Simulation summary

| Compound | Space group | Method | Remark | Volume per atom [A^3/atom] |
|---|---|---|---|---|
| trigonal SrCa2Mg6Sb6 | P-31m | PET-OMat-S (machine-learned potential) | - | 29.5 |
| monoclinic La2AlIn3Te6 | Cm | LDA | - | 32.1 |
| MnNiO2 | Cmmm | HSE06 | doubtful | 10.1 |
| tetragonal Rb2Li2OBr2 | I4/mmm | vdW-DF2 | - | 25.7 |